At the optB86b-vdW level, In3Al2N2P3 (No. 160) (+2.4% uniaxial strain along [1-100]) shows a volume per atom of 19.7 Å³ per atom.
At the HSE06 hybrid DFT level, LaPdSi (P-6m2) (+2.4% uniaxial strain along [1-100]) (remark: without LO-TO splitting) shows a highest Γ-point phonon frequency of 293 cm^-1.
According to DFT-LDA, Si2S3O (No. 5) has a theoretical band-gap energy of 3.09 eV.
At the PET-OMat-S (machine-learned potential) level, Ta2Nb2CN (No. 156) (+1% biaxial strain in the (11-20) plane) shows a strain energy Es of 3.768 meV/atom and a mean in-plane stress σ∥ (positive = tensile) of 4.275 GPa.
At the Stillinger-Weber (force field) level, ordered Cd0.75Zn0.25Se0.75Te0.25 (No. 8) (-0.75% uniaxial strain along [100]) shows a volume per atom of 27.7 Å³ per atom.
According to r2SCAN meta-GGA, ordered PbCdSe0.5Te1.5 (No. 6) has a volume per atom of 34.9 Å³ per atom.
According to DFT (PBEsol), Mg2ScSn (P4/mmm) has an elastic modulus C13 of 28.88 GPa, an elastic modulus C33 of 108.5 GPa, an elastic modulus C44 of 50.62 GPa, an orientationally averaged unscreened plasma frequency of 4.506 eV, a basal-plane Drude plasma energy ħω_p of 4.650 eV and an ωp ∥ c of 4.204 eV.
According to MACE-MPA-0 (machine-learned potential), ordered NbNiGe0.5Si0.5 (No. 99) (remark: without LO-TO splitting) has a highest Γ-point phonon frequency of 387 cm^-1.
According to DFT (PBEsol), Sr5MgS6 (No. 12) has a volume per atom of 25.1 Å³ per atom.
At the DFT-LDA level, Ti3ZnC2 (P63/mmc) (remark: doubtful: it includes the strain energy of another functional's geometry) shows a ΔEf of -0.75 eV per atom.
According to GW (G₀W₀@r²SCAN), ordered AgInTe0.5Se1.5 (No. 5) has a theoretical direct band gap of 0.829 eV.
At the r²SCAN+D3(BJ) level, Bi2O2Se (No. 139) shows a theoretical direct band gap of 1.868 eV.